Calculated properties

formula, space group, system, experimental value, theory, remark, electron band mass [mₑ]
monoclinic Al2Se5, "C2/m, #12", -, -, rev-vdW-DF2, -, 0.25
monoclinic Sr4BiBr5, "C2/m, #12", -, -, mBEEF, -, 0.42
Y3LuSc2O9, P3m1, -, -, HLE17, -, 2.04
tetragonal dialuminum tritelluride, "I4_1md, #109", -, -, GGA-PBEsol, -, 0.36
rhombohedral YLa3O6, "R-3, #148", -, -, HSE, -, 0.55
C14H4S12, P-1, -, -, HSE06+D3(BJ), -, 2.55
KLiCrO4, I-4, "+2% biaxial strain in the (001) plane, other dimensions held", -, r²SCAN, -, 4.70
trigonal Cd3Zn3SeTe5, "P3m1, #156", -, -, r²SCAN, -, 0.13
YGaN2, P3m1, -, -, r²SCAN, -, 0.22
monoclinic C8H18N4O6, "P2_1/c, #14", under 2 GPa, -, r²SCAN+D3(BJ), doubtful: the result may have an error that comes from the set-up or the analysis, 5.85
cubic elemental chlorine, "I-43m, #217", -, -, mBEEF, -, 1.23
trigonal In2GaN3, "P3m1, #156", -, -, r²SCAN, -, 0.05
monoclinic Ca2LaNbO6, "P2_1/c, #14", "+1% strain along the [001] axis, no transverse cell relaxation", -, GGA-PBEsol, -, 1.12
ZrS3, P21/m, +2.25% shear strain between [001] and [010], -, SCAN+rVV10, -, 0.77
rhombohedral K2InBiI6, "R3, #146", -, -, mBEEF, -, 0.28
monoclinic rubidium tetrachloroaurate(III), "C2/c, #15", -, -, r²SCAN, doubtful: the result may have an error that comes from the set-up or the analysis, 6.95
3R-silver indium oxide, -, "-3% (11-20) biaxial strain, out-of-plane dimension fixed", -, LDA, -, 0.34
triclinic KCdFBrCl, "P1, #1", -, -, r²SCAN, -, 0.47
chalcopyrite zinc silicon diphosphide, "I-42d, #122", "+1.6% (001) biaxial strain, out-of-plane dimension fixed", unstrained ZnSiP2 (I-42d): electron mass 0.4 m_e (single crystal), r²SCAN, -, 0.36
PTlF6, R-3, -, -, optB88-vdW, doubtful, 0.65
InAlWO6, P-31c, -, -, r²SCAN+rVV10, -, 1.05
K2HgSnS4, C2, -, -, r²SCAN, -, 0.37
orthorhombic bismuth oxysulphide, "Pnnm, #58", "+1.5% (100) biaxial strain, out-of-plane dimension fixed", -, GGA-PBEsol, -, 0.18
tetragonal In2GaAl2N5, "I-4m2, #119", -, -, optB88-vdW, -, 0.15
trigonal Cd2ZnS2Se, "P3m1, #156", under 4.5 GPa, -, GGA-PBEsol, -, 0.11
LuIn3C3, P63/mmc, -, -, GGA-PBEsol, doubtful: the gap is so narrow that the bands may be inverted, 0.06
tetragonal AgBGeSe4, "I-4, #82", -, -, GGA-PBEsol, doubtful, 0.17
monoclinic ordered AlSe0.5S0.5, "P2/m, #10", -, -, GGA-PBEsol, -, 0.95
Pb2CdSn3S6, C2/m, -, -, r²SCAN-L, doubtful, 0.20
trigonal Ca3Al3Sn2SbO14, "P321, #150", -, -, r²SCAN, -, 0.43
tetragonal SrHfO3, I4/mcm, at 3 GPa, -, r²SCAN, -, 0.62
NaAc2FeO6, Fm-3m, -, -, r²SCAN, not the ground state, 1.44